Compound, Space group, Theory, Density of electronic states at εF [per eV per atom]
NbNi15Ge4, P4/mmm, r2SCAN, 0.21
PdCuZn2, "Pmmn, #59", r2SCAN, 0.31
Ba2Pt3IrO12, C2/m, r2SCAN, 0.26
SrPt4Ga2Al, R-3m, r2SCAN, 0.41
Sc2Pd2In, "P4/mbm, #127", r2SCAN, 0.43
Ba5Pd2Ag, "I4/mcm, #140", r2SCAN, 0.66
Ca2Rh5Sn4, Fmmm, r2SCAN, 0.40
Sr2Cu3O2Se2, "I4/mmm, #139", r2SCAN, 0.20